(110)-oriented zinc-blende HgSe surface (F-43m, No. 216), 4.3 Å film | PET-OMAD-S+D3(BJ) (machine-learned potential) | γ_surf 0.36 J/m^2
AgAu7 (Fm-3m, No. 225), substitutional palladium impurity at the gold site (Pd_Au) (next to 2 Ag and 10 Au), 1 in 28 | GGA-PBE | substitutional energy -0.28 eV
(010)-oriented NbWO4 surface (Cmmm, No. 65), 7.0 Å film | GGA-PBEsol | N(E) within ~0.2 eV of EF 0.477 states/eV per atom
HfZr3O8 (Amm2) | GGA-PBE | lattice parameter along the a axis 3.615 Å | unit-cell edge length b 7.226 Å | cell length c 10.54 Å